Calculated properties

anatase TiO2 in I4_1/amd, tetragonal, nitrogen substituting for oxygen (N_O), spin state with total moment 1 μB for defect charge 0 and 0 μB for defect charge -1; r2SCAN + one-dimensional multiphonon theory with HSE06 coupling (remark: one charge is never the lowest (negative U); other routes probably dominate; depends on where the coupling is taken; such values missed their lab check badly, and real capture can be far faster); direct multiphonon-emission cross section for conduction-band electron capture at 300 K, q = 0 1.4e-18 cm²
IrSi in Pnma, orthorhombic, Au impurity, chemical potentials bounded by the elemental phases or spontaneous vacancy formation, competing compounds not considered; DFT (r2SCAN) (remark: this method missed its lab check); equilibrium activation energy for diffusion by the Si vacancy mechanism, relative to its most stable site (Ir-rich limit) 3.36 eV; equilibrium E_a for Si-vacancy-assisted diffusion from the ground-state site, Si-rich 7.75 eV
amorphous In-Zn oxide (In:Zn = 1:5), O atom (neighbours Zn at 1.93 Å (which has 3 O), Zn at 1.94 Å (4 O), Zn at 2.01 Å (4 O), Zn at 2.13 Å (4 O); 1.95 Å from the defect) at an O vacancy (charge +2; the missing O was bonded to 4 Zn; nearest metals Zn at 2.1 Å, Zn at 2.4 Å, Zn at 2.5 Å, Zn at 3.1 Å and Zn at 3.2 Å); DFT (r2SCAN) (remark: such values missed their lab check; a learned potential made the glass; includes a lasting rearrangement of the glass; the sign means little, as η is near 1); nuclear quadrupole coupling constant C_Q of ¹⁷O 1.69 MHz; quadrupolar asymmetry parameter η_Q 0.95
AlN, complex of germanium substituting for aluminum and yttrium substituting for aluminum (Ge_Al–Y_Al), charge 0, spin 1/2, about C1 symmetry, nucleus: N with 3 Al at 1.87 to 1.91 Å and 1 Ge at 1.96 Å, 1.96 Å from the atom with the most spin; hybrid DFT (HSE06) (remark: this charge is never the stable one); integrated p spin density inside the atomic PAW sphere 0.059 electrons
Si–O bond scission of Si(OH)2–O by HF together with HCl in water, cyclic Si(OH)2O(SiH2O)2 (cluster model for strained SiO2), associative route in 1 M pre-associated etchant with 3 extra explicit solvent waters; PBE0-D3(BJ)/SMD//B3LYP-D4 (remark: this method missed its lab check; the change with temperature is unreliable); log10 of the pseudo-first-order Eyring rate constant per bond in s⁻¹ at 80 °C and 1 mol/L preassociated etchant 2.0
bare ZrN(100) following sulfur adsorption, 9.5 × 10¹⁴ cm⁻² S added, removal of one surface atom as Zr(g), surface area of 0.84 nm² per cell; RPBE//r2SCAN+rVV10 (remark: not checked against measurements; a rebuilt layer, which a real surface needn't reach; an upper bound; the slab may be too thin); energy cost of removal at the easiest site found, with any ligands abstracted from the surface 10.41 eV
pristine β-Si3N4(0001), O atom (bonded to N, and to Si of the surface) of intact adsorbed N2O, coverage 0.67 × 10¹⁴ cm⁻²; HSE06 ΔSCF on r2SCAN+rVV10 geometries (remark: not checked against measurements; the surface is metastable, as it has a lower form; less sure, as electrons probably drifted into a level that the hole pulls down); O 1s binding energy shift relative to O bonded to N in gas-phase N2O -2.91 eV
cleavage of SiH2I2* into SiH2I* and I* on the (100) face of Co/Si-terminated CoSi predosed with 1.3 iPr-amd per square nanometre, 1.56 nm² cell, iPr-amd: N,N'-diisopropylacetamidinate; r2SCAN+rVV10//rev-vdW-DF2 (remark: the same calculation in rev-vdW-DF2 missed its lab check on clean surfaces' barriers; the slab's lower magnetic state isn't used; the clean surface's cell may differ in width); ΔE_TS relative to the clean surface (gas-phase reference for both) 0.93 eV
α-Al2O3, molybdenum substituting for aluminum (Mo_Al), spin state with total moment 2 μB for defect charge +1 and 3 μB for defect charge 0; hybrid DFT (HSE06) (remark: such values missed their lab check); full width at half maximum of the emission band at 0 K for electron capture at charge +1 0.76 eV; FWHM at 0 K of the luminescence from hole capture by a centre of charge 0 0.74 eV
MgZnO2 in space group Pmc2₁ doped to 1.3×10²¹ cm⁻³ with Hf on the Zn sublattice (6.25% of sites), ordered alloy phase, periodic dopants in the neutral charge state, undoped r2SCAN lattice vectors, spin-orbit effects omitted; DFT (r2SCAN) (remark: not checked against measurements); host-core-aligned shift of the valence band maximum (VBM) with doping -0.071 eV; Bloch character retained by the valence band edge 83 %; VBM weight on Hf 0.1 %
zinc-containing Σ = 7 (321)[-111] symmetrical tilt boundary in body-centred cubic Mo, 1.08 solute atoms/nm²; DFT-PBEsol (remark: the same calculation in r2SCAN missed its lab check); impurity segregation energy at its preferred segregation site, relative to its preferred site in bulk molybdenum (negative if bound) -0.63 eV
bare GaN(10-10), F atom (bonded to W; F-W 1.84 Å; one of 2 alike) of intact adsorbed WF6, coverage 1.01 per nm²; HSE06 ΔSCF on r2SCAN+rVV10 geometries (remark: not checked against measurements; partly dissociated, with a bond stretched by over 18%; less sure, as electrons probably drifted into a level that the hole pulls down); F 1s binding energy shift relative to F bonded to W in gas-phase WF6 -3.17 eV